Zr2AsPTeSe (space group Cm)
functional: MS-B86bl
energy relative to the composition-weighted average of Zr2As2TeSe and Zr2P2TeSe in their Imm2 forms: 1.157 meV atom⁻¹